Computed values

ZnCuMgO3 [P3m1, no. 156], on the lattice of MgCdZnO3 by HSE03 -> largest local magnetic moment (spin contribution) 0.641 Bohr magnetons
MnS [I-4m2], -2.25% biaxial strain in the (001) plane by DFT (PBEsol) -> largest local magnetic moment (spin contribution) 3.858 Bohr magnetons [experimental value: unstrained MnS (α, Fm-3m): ordered moment 5 μB (for Mn, low temperature, neutron diffraction)]
Ti2VHfO8 [Cmm2, no. 35] by SCAN -> largest local magnetic moment (spin contribution) 0.965 Bohr magnetons
Fe2OF3 [Cmcm, no. 63] by DFT (PBEsol) (remark: not the ground state) -> largest local magnetic moment (spin contribution) 3.839 Bohr magnetons
MoFeSr4O8 [Cmmm, no. 65] by r2SCAN meta-GGA -> largest local magnetic moment (spin contribution) 4.000 Bohr magnetons
Cr2Ti4Ba3O15 [C2, no. 5] by r2SCAN meta-GGA -> largest local magnetic moment (spin contribution) 1.990 Bohr magnetons
chromium niobate [Cmcm, no. 63], on the lattice of CrVO4 by DFT (PBE) -> largest local magnetic moment (spin contribution) 2.748 Bohr magnetons
Ca4V2O7 [Cmce] by PBE+U -> largest local magnetic moment (spin contribution) 1.840 Bohr magnetons